DFT results

Crystal	Symmetry	Case	Method	Remark	Strain normal to the (0001) plane [%]
2H-WS2	P63/mmc	-1% biaxial strain in the (0001) plane	r2SCAN+D3(BJ)	-	0.376
rhombohedral ordered AlP<sub>0.5</sub>As<sub>0.5</sub>	R-3m	biaxial ε<sub>∥</sub> = +2.4%, (0001) plane	r2SCAN	-	-1.883
trigonal Mg<sub>5</sub>ZnO<sub>6</sub>	P-3m1	biaxial ε<sub>∥</sub> = +1.5%, (0001) plane	r2SCAN	-	-0.625
trigonal Zn<sub>3</sub>S<sub>2</sub>Te	P3m1	biaxial ε<sub>∥</sub> = -1.5%, (0001) plane	r2SCAN	-	0.897
trigonal In<sub>2</sub>Ga<sub>2</sub>Sb<sub>3</sub>As	P3m1	biaxial ε<sub>∥</sub> = +3%, (0001) plane	r2SCAN	-	-1.275
In2AlAsSb2	P3m1	+1% biaxial strain in the (0001) plane	r2SCAN	-	-0.548
rhombohedral InGa<sub>2</sub>AlO<sub>6</sub>	R-3	biaxial ε<sub>∥</sub> = -0.75%, (0001) plane	r2SCAN	-	0.443
trigonal Cd<sub>2</sub>ZnTe<sub>3</sub>	P3m1	biaxial ε<sub>∥</sub> = +0.5%, (0001) plane	HSE06	-	-0.352
GaBNSb	P3m1	+2.4% biaxial strain in the (0001) plane	r2SCAN	-	-0.529
rhombohedral Li<sub>4</sub>NCl	R-3m	biaxial ε<sub>∥</sub> = -1%, (0001) plane	PBEsol	-	0.421
trigonal Ga<sub>2</sub>AlP<sub>2</sub>As	P3m1	biaxial ε<sub>∥</sub> = +1.2%, (0001) plane	r2SCAN	-	-0.532
trigonal MgHgZn<sub>2</sub>Te<sub>4</sub>	P3m1	biaxial ε<sub>∥</sub> = -3%, (0001) plane	HSE06	-	1.950
rhombohedral indium monosulfide (InS)	R-3m	biaxial ε<sub>∥</sub> = -1%, (0001) plane	r2SCAN+D3(BJ)	-	0.707
trigonal Ga<sub>7</sub>AlN<sub>5</sub>As<sub>3</sub>	P3m1	biaxial ε<sub>∥</sub> = -1.5%, (0001) plane	PBEsol	-	0.832
4H-tin disulfide	-	biaxial ε<sub>∥</sub> = +4.5%, (0001) plane	r2SCAN+D3(BJ)	-	-3.653
hexagonal hafnium lead carbide (Hf<sub>2</sub>PbC)	P6<sub>3</sub>/mmc	biaxial ε<sub>∥</sub> = -0.75%, (0001) plane	r2SCAN	-	0.462
SnGeSTe	R3m	+0.8% biaxial strain in the (0001) plane	PBEsol	-	-0.864
trigonal CaAl<sub>2</sub>C<sub>2</sub>	P-3m1	biaxial ε<sub>∥</sub> = -1.2%, (0001) plane	r2SCAN	-	0.442
rhombohedral InAl<sub>3</sub>P<sub>2</sub>Sb<sub>2</sub>	R3m	biaxial ε<sub>∥</sub> = +0.5%, (0001) plane	HSE06	-	-0.258
trigonal Mg<sub>2</sub>Pd<sub>3</sub>Sb	P-3m1	biaxial ε<sub>∥</sub> = +2.4%, (0001) plane	r2SCAN	-	-1.552
trigonal W<sub>2</sub>Ti<sub>2</sub>S<sub>7</sub>Se	P3m1	biaxial ε<sub>∥</sub> = +3%, (0001) plane	r2SCAN+D3(BJ)	-	-1.008
hexagonal vanadium monoselenide (VSe)	P6<sub>3</sub>/mmc	biaxial ε<sub>∥</sub> = -0.8%, (0001) plane	r2SCAN	not the ground state	0.656
HfSn3SSe7	P3m1	+1.2% biaxial strain in the (0001) plane	r2SCAN+D3(BJ)	-	-0.893
trigonal Ta<sub>2</sub>TiCo<sub>9</sub>	P-3m1	biaxial ε<sub>∥</sub> = +1.5%, (0001) plane	r2SCAN	-	-0.771